{"compound": "Zn3Al2Sn3N8", "space_group": "P-4, No. 81", "method": "SG4", "computed width of the largest electronic gap close to EF [eV]": 0.581, "computed occupied-unoccupied gap [eV]": 0.581}
{"compound": "WMoSTe3", "space_group": "P3m1", "method": "r²SCAN0", "computed width of the largest electronic gap close to EF [eV]": 1.165, "computed occupied-unoccupied gap [eV]": 1.165}
{"compound": "Ta2Mn", "space_group": "I4/mmm, No. 139", "method": "PBEsol", "Debye temperature (elastic) [K]": 346.5}
{"compound": "MgZn2Se2Te (010)", "space_group": "Cm, No. 8", "system": "6.2 Å thin film", "method": "HSE06", "computed minimum direct energy gap [eV]": 3.074}
{"compound": "Sc3InAl3N7", "space_group": "Cm", "method": "r2SCAN", "unit-cell parameter a [Å]": 9.610, "length of lattice vector b [Å]": 4.415, "c-axis length [Å]": 6.860}
{"compound": "SrCo2Ga3", "space_group": "Cmcm, No. 63", "system": "neutral V_Sr, 24-atom supercell, referenced to the pure elements", "method": "vdW-DF2", "remark": "doubtful: it includes the strain energy of another functional's geometry", "defect formation enthalpy ΔHf [eV]": 1.31}
{"compound": "Rb2K2RhO4", "space_group": "C2/m, No. 12", "system": "Pt_Rh, site fraction 1/4", "method": "r2SCAN", "computed width of the largest electronic gap close to EF [eV]": 0.440, "computed occupied-unoccupied gap [eV]": 0.190}
{"compound": "La2Pt2In", "space_group": "P4/mbm, No. 127", "system": "Pb_In, site fraction 1/6", "method": "r²SCAN-L", "remark": "doubtful: it includes the strain energy of another functional's geometry", "substitution energy [eV]": 0.06}
{"compound": "InGa2Al3SbP5", "space_group": "R3, No. 146", "method": "r2SCAN", "enthalpy of formation [eV/atom]": -0.50}
{"compound": "In4AlP3Sb2 (100)", "space_group": "I-4m2, No. 119", "system": "8.6 Å thin film", "method": "HSE06", "mean NN distance [Å]": 2.574, "film thickness measured between the outermost atomic centers [Å]": 7.587, "minimum distance between any two atoms [Å]": 2.514}
{"compound": "Cu5Si10Ge2P13", "space_group": "Cm, No. 8", "system": "close dopant pair", "method": "PBEsol", "pair interaction energy (negative = attractive) [eV]": -0.629}
{"compound": "ScVB4", "system": "(11-20) surface slab, around 8 angstroms thick, outermost scandium swapped out for yttrium", "method": "MS1", "N(E) within ~0.2 eV of EF [states/eV per atom]": 0.279}
{"compound": "Ta3WRu2", "space_group": "P4/mmm, No. 123", "system": "neutral V_Ru, calculated in a cell of 24 atoms", "method": "HSE06", "N(E) within ~0.4 eV of EF [states/eV per atom]": 0.380}
{"compound": "Cd2Hg2ZnSe2S3", "space_group": "Cm, No. 8", "method": "MACE-MPA-0 (machine-learned potential)", "enthalpy of formation [eV/atom]": -0.47}
{"compound": "naquite (iron monosilicide)", "method": "PBEsol", "unit-cell parameter a [Å]": 4.403, "experiment": "a = 4.49 Å (cubic)"}
{"compound": "Pt2Ag3 (101)", "space_group": "I4/mmm, No. 139", "system": "8.3 Å thin film", "method": "r2SCAN", "vacuum work function [eV]": 4.69}
{"compound": "half-Heusler TiRhSb", "space_group": "F-43m", "system": "(110) surface, 10.7 Å film", "method": "BEEF-vdW", "specific surface energy [J m-2]": 1.52}
{"compound": "cubic scandium oxide", "space_group": "Ia-3, No. 206", "system": "Gd_Sc (site 1 of 2), site fraction 1/16", "method": "r2SCAN", "net spin magnetic moment per cell [μB]": 7, "largest local magnetic moment (spin contribution) [μB]": 6.896}
{"compound": "Sc2InSe", "space_group": "P63/mmc", "method": "optPBE-vdW", "N(E) within ~0.4 eV of EF [states/eV per atom]": 0.621}
{"compound": "MgZn4S3Te2", "space_group": "Cm, No. 8", "system": "neutral V_Te (next to 1 Mg and 3 Zn), 30-atom supercell, referenced to the pure elements", "method": "r2SCAN", "defect formation enthalpy ΔHf [eV]": 2.88}
{"compound": "Ti3Mo2Pt", "space_group": "P4/mmm", "method": "HSE06", "N(E) within ~0.2 eV of EF [states/eV per atom]": 0.795}
{"compound": "cubic hafnium pyrovanadate", "space_group": "Pa-3, No. 205", "system": "Zr_Hf, site fraction 1/4", "method": "PBEsol", "substitution energy [eV]": 0.18}
{"compound": "NbPt", "space_group": "P4/mmm, No. 123", "system": "Zr_Nb, site fraction 1/16", "method": "PBEsol", "N(E) within ~0.4 eV of EF [states/eV per atom]": 0.626}
{"compound": "Y4ScSe4", "space_group": "I4/m, No. 87", "system": "Zr_Y, site fraction 1/16", "method": "HSE06", "substitution energy [eV]": 1.34}
{"compound": "Nb3VRu4", "space_group": "P4/mmm, No. 123", "system": "neutral v_Nb (14-fold site), 32-atom supercell, referenced to the pure elements", "method": "PET-OMat-S (machine-learned potential)", "defect formation enthalpy ΔHf [eV]": 1.86}
{"compound": "Pt2SSe2Te", "space_group": "P2_1, No. 4", "system": "free-standing 2D crystal, 1 ML", "method": "rVV10", "electron effective mass [m_0]": 0.62}
{"compound": "NiCo2Ge2 (11-20)", "space_group": "P-6m2, No. 187", "system": "7.7 Å thin film", "method": "PBEsol", "remark": "not the ground state", "N(E) within ~0.2 eV of EF [states/eV per atom]": 0.940, "spin polarization P close to the Fermi level [%]": -37.40, "largest local magnetic moment (spin contribution) [μB]": 0.966}
{"compound": "Hf2Te3", "space_group": "R-3, No. 148", "system": "neutral V_Hf (8-fold site), Te-rich limit, 30-atom supercell", "method": "PBEsol", "defect formation enthalpy ΔHf [eV]": -1.54}
{"compound": "akimotoite (MgSiO3)", "space_group": "R-3", "system": "Rh substituting for Mg, 1 in 14", "method": "HSE06", "computed occupied-unoccupied gap [eV]": 2.212, "net spin magnetic moment per cell [μB]": 1}
{"compound": "MnBiSe2Br", "system": "(001) surface slab, around 13 angstroms thick, outermost bismuth swapped out for antimony", "method": "HSE06", "net spin moment [Bohr magnetons per atom]": 1.00}
{"compound": "CdZn4S2Te3 (010)", "space_group": "Cm, No. 8", "system": "4.2 Å thin film", "method": "HISS", "ionization energy [eV]": 6.50}
{"compound": "Mn2CoZn", "system": "(110) surface slab, around 8 angstroms thick, outermost zinc swapped out for germanium", "method": "HSE06", "remark": "doubtful", "vacuum work function [eV]": 4.49}